We ran r2SCAN meta-GGA on diffusion of Cu along the Σ11 (113)[1-10] symmetric tilt GB in fcc Al (remark: this method missed its lab check) and found that its energy of substitutional Cu above the most favourable Cu configuration there is 0.00 eV, its relative energy of the substitutional Cu–vacancy pair on Al sites, referenced to the most stable Cu state there is 0.65 eV and its energy of the Cu interstitial/interstitialcy relative to the lowest-energy Cu configuration there is 0.34 eV.